DFT results

[rev-vdW-DF2 on r²SCAN+rVV10 geometries] Fe adatom on porous free-standing graphene lacking one six-atom ring, the 6 dangling-bond edge atoms each capped by one H (remark: the same calculation in r2SCAN+rVV10 missed its lab check; the top is a crossing of two electronic states): energy relative to the free atom (at the transition state for passing through) = -0.28 eV, energy relative to an adatom on the pristine sheet (at the transition state for passing through) = 0.26 eV
[rev-vdW-DF2] single Pb atom on free-standing ML 1H-NbS₂ with one empty S column (remark: the same calculation in r2SCAN+rVV10 missed its lab check): energy relative to the free atom (at the transition state for passing through) = -1.58 eV, energy relative to bulk Pb (at the transition state for passing through) = 1.57 eV, energy relative to an adatom on the pristine sheet (at the transition state for passing through) = 2.56 eV
[r²SCAN+rVV10] one S atom on free-standing monolayer 1H-MoS2 with O in place of one S of the upper face (remark: r2SCAN+rVV10 missed the one such barrier measured; bonds of the sheet break open; the guest pulls one of the sheet's atoms from its place; changing places with one of the sheet's atoms may be far easier): energy relative to the free atom (at the transition state for passing through) = 3.30 eV, energy relative to an adatom on the pristine sheet (at the transition state for passing through) = 5.30 eV
[rev-vdW-DF2 on r²SCAN+rVV10 geometries] one Se atom on free-standing graphene with a six-atom hole (one ring) whose 6 rim atoms are replaced by O (remark: r2SCAN+rVV10 missed the one such barrier measured; partly strain, at r2SCAN+rVV10's lattice constant): energy relative to the free atom (at the transition state for passing through) = 0.15 eV
[RPBE-D3(0) on r²SCAN+rVV10 geometries] one Br atom on free-standing graphene with a divacancy whose 4 rim atoms are replaced by N (remark: r2SCAN+rVV10 missed the one such barrier measured; partly strain, at r2SCAN+rVV10's lattice constant): energy relative to the free atom (at the transition state for passing through) = 2.91 eV, energy relative to ½ Br2 (at the transition state for passing through) = 4.02 eV, energy relative to an adatom on the pristine sheet (at the transition state for passing through) = 3.71 eV
[rev-vdW-DF2 on r²SCAN+rVV10 geometries] one Mn atom on free-standing graphene with a four-atom hole (one C and its three neighbours) whose 6 rim atoms each carry one H (remark: the same calculation in r2SCAN+rVV10 missed its lab check): energy relative to the free atom (at the transition state for passing through) = -0.51 eV, energy relative to an adatom on the pristine sheet (at the transition state for passing through) = -0.31 eV
[r²SCAN+rVV10] individual Re atom on a free-standing 1H-MoSe₂ membrane with a hole of one Mo atom and the six Se atoms bonded to it (remark: this method missed its lab check; includes a lasting relaxation of the sheet; the empty opening is metastable): energy relative to the free atom (at the transition state for passing through) = -6.71 eV, energy relative to bulk Re (at the transition state for passing through) = 1.25 eV, energy relative to an adatom on the pristine sheet (at the transition state for passing through) = -5.39 eV
[HSE06-D3(BJ) on r²SCAN+rVV10 geometries] one Cl atom on suspended 1H-WS₂ monolayer with a closest-spaced top–bottom pair of S vacancies (remark: r2SCAN+rVV10 missed the one such barrier measured; bonds of the sheet break open; partly strain, at r2SCAN+rVV10's lattice constant): energy relative to the free atom (at the transition state for passing through) = 0.19 eV, energy relative to ½ Cl2 (at the transition state for passing through) = 1.50 eV, energy relative to an adatom on the pristine sheet (at the transition state for passing through) = 0.95 eV
[RPBE-D3(0) on r²SCAN+rVV10 geometries] one S atom on free-standing monolayer h-BN with a single B vacancy (remark: r2SCAN+rVV10 missed the one such barrier measured; partly strain, at r2SCAN+rVV10's lattice constant): energy relative to the free atom (at the transition state for passing through) = -3.62 eV, energy relative to an adatom on the pristine sheet (at the transition state for passing through) = -2.90 eV
[HSE06-D3(BJ) on r²SCAN+rVV10 geometries] single Se atom on free-standing monolayer h-BN with a four-atom hole (one N and its three neighbours) whose 6 edge atoms are each terminated by one H (remark: r2SCAN+rVV10 missed the one such barrier measured; partly strain, at r2SCAN+rVV10's lattice constant): energy relative to the free atom (at the transition state for passing through) = 0.95 eV, energy relative to an adatom on the pristine sheet (at the transition state for passing through) = 1.43 eV
[r²SCAN+rVV10] one H atom on suspended 1H-WS₂ monolayer with a closest-spaced top–bottom pair of S vacancies (remark: r2SCAN+rVV10 missed the one such barrier measured): energy relative to the free atom (at the transition state for passing through) = -1.95 eV, energy relative to ½ H2 (at the transition state for passing through) = 0.38 eV, energy relative to an adatom on the pristine sheet (at the transition state for passing through) = -1.49 eV
[r²SCAN+rVV10] single H atom on free-standing 1L h-BN with a 5-7-7-5 Stone–Wales defect, relaxed defect asymmetric between its two sides, one designated the upper (remark: not checked against measurements; the atom heals the defect; roughly relaxed, and needn't be a minimum or a saddle): energy relative to the free atom (held at the neck of the widest channel) = 1.12 eV
[HSE06+rVV10 on r²SCAN+rVV10 geometries] one Zr atom on free-standing pristine monolayer 1T-PtS2 (remark: the same calculation in r2SCAN+rVV10 missed its lab check; may not be converged): energy relative to the free atom (at the transition state for passing through) = -5.36 eV
[HSE06+rVV10 on r²SCAN+rVV10 geometries] Pb adatom on porous free-standing graphene lacking one six-atom ring, the 6 dangling-bond edge atoms each capped by one F (remark: the same calculation in r2SCAN+rVV10 missed its lab check): energy relative to the free atom (at the transition state for passing through) = 0.63 eV, energy relative to an adatom on the pristine sheet (at the transition state for passing through) = 1.09 eV
[rev-vdW-DF2 on r²SCAN+rVV10 geometries] one Ca atom on free-standing monolayer 1T-TiS2 with two S vacancies, one in each face and as close as they can be (remark: the same calculation in r2SCAN+rVV10 missed its lab check; includes a lasting relaxation of the sheet; the empty opening is metastable; the highest hop lies on one face, not in the crossing): energy relative to the free atom (at the transition state for passing through) = -2.70 eV, energy relative to an adatom on the pristine sheet (at the transition state for passing through) = 1.91 eV
[rev-vdW-DF2 on r²SCAN+rVV10 geometries] one B atom on free-standing monolayer h-BN with a 21.8° tilt boundary of pentagons and heptagons, with B-B bonds, relaxed defect asymmetric between its two sides, one designated the upper (remark: r2SCAN+rVV10 missed the one such barrier measured; bonds of the sheet break open; the top is no saddle, but the path's highest minimum; changing places with one of the sheet's atoms may be far easier; partly strain, at r2SCAN+rVV10's lattice constant): energy relative to the free atom (at the transition state for passing through) = -2.05 eV, energy relative to an adatom on the pristine sheet (at the transition state for passing through) = -1.39 eV